{"compound": "In3SnO6", "space_group": "P-1", "method": "r2SCAN+rVV10", "computed smallest direct band-gap energy Eg,dir [eV]": 0.39}
{"compound": "Lu2CrTaO7", "space_group": "P4122", "method": "r2SCAN+U", "computed smallest direct band-gap energy Eg,dir [eV]": 2.77}
{"compound": "RbNbS2", "space_group": "P-6m2", "method": "hybrid DFT (HSE06)", "computed smallest direct band-gap energy Eg,dir [eV]": 1.46}
{"compound": "Zn2GaO2N", "space_group": "Cmc21", "method": "hybrid DFT (HSE06)", "computed smallest direct band-gap energy Eg,dir [eV]": 2.36, "computed E_gap with SO coupling [eV]": 2.36, "calculated density [g/cm^3]": 5.81, "formation energy ΔEcp relative to the most competing phases [meV atom⁻¹]": 5}
{"compound": "Cs6Cd6Te11", "space_group": "Pmc21", "method": "hybrid DFT (HSE06)", "computed smallest direct band-gap energy Eg,dir [eV]": 1.38, "computed E_gap with SO coupling [eV]": 1.29}
{"compound": "Cs2ZnTe2", "space_group": "Ibam", "method": "hybrid DFT (HSE06)", "computed smallest direct band-gap energy Eg,dir [eV]": 3.10}
{"compound": "PdPS", "space_group": "Pbcn", "method": "HSE06+D3", "computed smallest direct band-gap energy Eg,dir [eV]": 1.97, "calculated density [g/cm^3]": 5.44, "formation energy ΔEcp relative to the most competing phases [meV atom⁻¹]": -68, "experiment": "optical gap = 1.38 eV (single crystal, 298 K, optical transmission), density = 5.13 g/cm³ (single crystal, directly measured)"}
{"compound": "Bi2GaAsTe6", "space_group": "P3m1", "method": "hybrid DFT (HSE06)", "computed smallest direct band-gap energy Eg,dir [eV]": 0.62}
{"compound": "YTiNbO6", "space_group": "Pna21", "method": "DFT (r2SCAN)", "computed smallest direct band-gap energy Eg,dir [eV]": 3.61}
{"compound": "Mn3ScO6", "space_group": "P1", "method": "hybrid DFT (HSE06)", "computed smallest direct band-gap energy Eg,dir [eV]": 2.53}
{"compound": "Lu2I5Cl", "space_group": "F222", "method": "hybrid DFT (HSE06)", "computed smallest direct band-gap energy Eg,dir [eV]": 4.01}
{"compound": "CdZnSiTe4", "space_group": "I-4", "method": "r2SCANh", "computed smallest direct band-gap energy Eg,dir [eV]": 1.81, "calculated density [g/cm^3]": 5.39, "formation energy ΔEcp relative to the most competing phases [meV atom⁻¹]": 35}